DFT results

| Crystal | Space group | Functional | Remark | Result |
|---|---|---|---|---|
| fluorite-type nickel disilicide (110)/cubic SiC2N4(110) interface | - | r2SCAN+rVV10 with HSE06 band edges | this method failed a lab check: a barrier's change between two metals on one substrate | n-type Schottky barrier height 2.76 eV; p-type Schottky barrier height 2.80 eV |
| rhombohedral KHoS2(10-14)/monoclinic arsenic triselenide (010) interface | - | r2SCAN+rVV10 with HSE06 band edges | 4f levels left out | valence band lineup (KHoS2 measured from As2Se3) -0.173 eV; conduction band lineup (KHoS2 measured from As2Se3) 1.04 eV |
| rhombohedral Hf4N3 | R-3m | r²SCAN | - | total magnetic moment per atom 0.00 Bohr magnetons per atom |
| cubic Fe3Ge | Fm-3m | r²SCAN | - | misfit strain for the best symmetry-preserving match to Si(111) 5.4 %; smallest commensurate supercell area on Si(111) with at most 2% strain 167 Å²; epitaxial strain on Si(111) (best simple symmetry-preserving lattice match) 5.4 %; ε_misfit on Si(111) (best simple lattice match) 5.4 % |